First-principles data

When a Ga atom (bonded to 4 O; 2.88 Å from the defect) at interstitial H (charge -1; as a hydroxyl; nearest metals Zn at 2.4 Å, Ga at 2.6 Å, In at 2.6 Å, In at 2.7 Å and Ga at 2.9 Å) in low-density a-InGaZnO₄ (ρ = 5.24 g/cm³) is calculated with HSE06 on r2SCAN geometries (remark: such values missed their lab check; a learned potential made the glass; metals trap two of the electrons, and in HSE06 such forms are almost never as stable as charge +1; the sign means little, as η is near 1), the ⁷¹Ga quadrupole coupling constant (C_Q) is 12.9 MHz.